Compound  Space group  Functional  Mass density [g/cc]  Signed distance to the hull of all other phases (positive above) [meV/atom]  Cohesive energy of the solid [eV atom⁻¹]
Cs2CoO3  Cmce  DFT-r2SCAN  4.76  -29  3.89